DFT results

| Crystal | System | Functional | Remark | Log10 of the equilibrium fractional coverage by the intact molecule, ignoring reactions (250 °C) |
|---|---|---|---|---|
| pristine (100) surface of TiN | Mo(CO)6 adsorbed on a full inhibitor layer of butylphosphonic acid (bound by BuPO3H2 → PC4H10O3* + ½ H2; 5.6 per nm²), less one molecule per cell,, 1.78 nm² cell, gas at 10 Pa | transition-state theory on r2SCAN+rVV10 | not checked against measurements; its electronic state is in doubt; with estimated vibrations | -7.8 |
| amorphous HfO2 with 6.7 OH per nm² | diethylzinc adsorbed on a full inhibitor layer of butanethiol (bound by BuSH + OH* → C4H9S* + H2O; 3.3 per nm²), 1.19 nm² cell, gas at 10 Pa | transition-state theory on r2SCAN+rVV10 | not checked against measurements; one patch of a glass that a learned potential made; with estimated vibrations | -7.6 |
| amorphous SiO2 with 4.1 OH per nm² | hydridodimethylaluminium adsorbed, 1.45 nm² cell, gas at 10 Pa | transition-state theory on r2SCAN+rVV10 | not checked against measurements; one patch of a glass that a learned potential made; the slab has a lower form | -1.3 |